Computed values

Crystal & Space group & Case & Method & Remark & Result \\
\hline
ordered ZnS₀.₆₂₅Se₀.₂₅Te₀.₁₂₅ & P3m1, #156 & (0001)-plane biaxial strain: -0.75% & DFT-r2SCAN & - & volume 21.2 Å³ per atom \\
C₆Mn₂N₆Ru & P3̄1m, #162 & - & WC & doubtful: it includes the strain energy of another functional's geometry & formation energy 0.15 eV per atom \\
In₂Se₆Zn₃ & R3, #146 & - & MS2 & doubtful: it includes the strain energy of another functional's geometry & formation energy -0.60 eV per atom \\
BeCu₂S₄Sn & I4̄2m, #121 & - & DFT-HSE06 & - & computed smallest direct gap 1.206 eV \\
CoNi₅Pt₆ & Cmmm, #65 & - & PET-OMat-S (machine-learned potential) & - & formation energy -0.10 eV per atom \\
ordered Hf₀.₅Zr₀.₅WSi & Amm2, #38 & lattice parameters set to HfTiW₂Si₂ values & DFT-r2SCAN & - & mean distance to the nearest neighbour 2.533 Å; mean distance from the Zr site to its 10 nearest neighbours 2.811 Å \\
CS2 & Cmce & at 1.5 GPa & rVV10 & - & enthalpy relative to the P42/mnm structure -23.18 meV/atom \\
CuGa₄La₂Pd₃ & P4̄m2, #115 & -0.8% [100] uniaxial strain & PET-OMAD-S (machine-learned potential) & - & energy relative to the unstrained cell 0.098 meV/atom; uniaxial stress, positive in tension -0.223 GPa \\